First-principles data

Q: What does RPBE//r²SCAN+rVV10 give for the reaction Zr* + 4 F* + 2 H(Me2amd)(g) → Zr vacancy + ZrF2(Me2amd)2(g) + 2 HF(g) (Me2amd = N,N'-dimethylacetamidinate) at a top Zr atom (originally bonded to 6 F; already out on the surface, 6.4 Å from its lattice site) on fluorinated m-ZrO2(-111), F areal density 18.0 × 10¹⁴ cm⁻² (1.33 nm² cell of a rebuilt version of the surface) (remark: r2SCAN+rVV10 missed its lab check on which materials etch; the last uptake includes an O atom's return to its site; the surface has many rebuilt forms, and lower ones may exist; the surface is metastable, as it has a lower form)?
A: The overall reaction energy per atom removed is 2.31 eV.

Q: What does DFT (r2SCAN) give for a F interstitial defect paired with a S dopant on a N site in hexagonal GaN (charge 0, Cs symmetry, local vibrational mode: the 5th highest of 7, in a phonon gap) (remark: its lab check passed, but had no case like this)?
A: The isotope shift of the harmonic wavenumber (³⁴S in place of ³²S at an S 2.35 Å from the defect's F) is -2.9 cm-1.

Q: What does DFT (r2SCAN) give for a Si antisite on the Hf site paired with a P dopant on a Si site in zircon-type HfO4Si (charge state -1)?
A: The Bader charge of O (one atom 0.8 Å from the defect's centre) is -1.47 e, the Bader charge of Si (one atom 2.0 Å from the defect's centre) is 1.75 e, the Bader charge of O (one atom 2.4 Å from the defect's centre) is -1.48 e, the Bader charge of O (one atom 2.6 Å from the defect's centre) is -1.47 e, the Bader charge of Si (one atom 2.8 Å from the defect's centre) is 3.19 e and the Bader charge of O (one atom 2.8 Å from the defect's centre, the lower in value of 2 sorts there) is -1.58 e.

Task: estimate the RPBE//rev-vdW-DF2 result for the step in which adsorbed CHCHCC(O)CH2CH2CC and adsorbed O react to give adsorbed CCHCC(O)CH2CH2CC and adsorbed OH on Ir(100) (remark: not checked against measurements).
Answer: reaction energy (each species adsorbed separately) 0.20 eV

Task: estimate the DFT (r2SCAN) result for a Ga atom (bonded to 4 O; 3.63 Å from the defect) at an O vacancy (charge +2; the missing O was bonded to 2 Ga and 1 Zn; nearest metals Ga at 2.1 Å, Zn at 2.6 Å, Zn at 3.0 Å, Ga at 3.3 Å and Zn at 3.4 Å) in a-GaZnO (Ga:Zn = 1:5) (remark: such values missed their lab check; a learned potential made the glass).
Answer: quadrupole coupling C_Q of ⁷¹Ga -14.8 MHz and field-gradient asymmetry η 0.75

Q: What does LDA on r²SCAN+rVV10 geometries give for a shorted capacitor of polar (Pca21) Hf0.5Zr0.5O2 (001) between Si-ended CoSi2(001) electrodes (10 cation planes thick, ordered alloy, fluorite-type CoSi2 strained to fit the film, abrupt single-domain model, polarization counted from cubic fluorite) (remark: not checked against measurements; the electrode is strained by up to 5.1%)?
A: The out-of-plane electric field in the film (negative if it opposes the polarization) is 0.2 MV/cm.

Q: What does HSE06 on r²SCAN geometries give for anatase TiO2 (I41/amd) doped with Hf on 6.25% of the Ti sites (1.8×10²¹ cm⁻³) (neutral dopants arranged periodically, fixed undoped r2SCAN cell, without spin-orbit interaction) (remark: not checked against measurements)?
A: The band velocity relative to the undoped band's (corrected for the array's band folding, conduction band, at the level that one electron per dopant would reach) is 1.02, the spectral weight kept by the unfolded band (conduction band, at the level that one electron per dopant would reach) is 93 %, the share of the band on Hf (conduction band, at the level that one electron per dopant would reach) is 0.5 % and the share of the band on the replaced atom before doping (conduction band, at the level that one electron per dopant would reach) is 6.0 %.

Q: What does DFT (r2SCAN) give for an O atom (bonded to 2 In and 1 Ga; 2.78 Å from the defect) at an O vacancy (charge 0; the missing O was bonded to 2 In and 1 Ga; nearest metals In at 1.9 Å, In at 2.1 Å, Ga at 2.1 Å, In at 3.4 Å and In at 3.5 Å) in amorphous In-Ga oxide (In:Ga = 3:1) (remark: such values missed their lab check; a learned potential made the glass; it may ionize in a larger cell)?
A: The quadrupole coupling C_Q of ¹⁷O is 5.85 MHz and the field-gradient asymmetry η is 0.23.